We ran DFT (r2SCAN) on cubic KRhSn [P2₁3] and found that its mean atomic volume is 29.4 Å3/atom.
We ran r2SCAN+U on monoclinic Sr₄Co₄O₉ [P2/m] and found that its mean atomic volume is 14.3 Å3/atom.